DFT results

When rubidium copper trichloride [Pbcn, No. 60] is calculated with r2SCAN+rVV10 shifted to the HSE06 gap, the zero-frequency electronic refractive index is 1.83, the electronic dielectric constant is 3.34, the n(589 nm) is 1.92, the long-wavelength Δn is 0.004, the birefringence (λ = 589 nm) is 0.005 and the νd is 7.3.

We ran r2SCAN shifted to the HSE06 gap on Li₂La₃AmSb₂O₁₂ [P1, No. 1] and found that its zero-frequency electronic refractive index is 1.90, its electronic dielectric constant is 3.63, its n(589 nm) is 1.93, its long-wavelength Δn is 0.022, its birefringence (λ = 589 nm) is 0.024 and its νd is 54.

When K₃PbMg₂Cl₉ [P3̄m1, No. 164] is calculated with r2SCAN+rVV10 shifted to the HSE06 gap, the zero-frequency electronic refractive index is 1.72, the electronic dielectric constant is 2.96, the n(589 nm) is 1.75, the long-wavelength Δn is 0.036, the birefringence (λ = 589 nm) is 0.040 and the νd is 32.

We ran r2SCAN shifted to the HSE06 gap on NaTlRaO₃ [C2/c, No. 15] and found that its zero-frequency electronic refractive index is 2.06, its electronic dielectric constant is 4.25, its n(589 nm) is 2.18, its long-wavelength Δn is 0.096, its birefringence (λ = 589 nm) is 0.105 and its threshold energy for direct absorption of 1 per micrometer is 2.53 eV.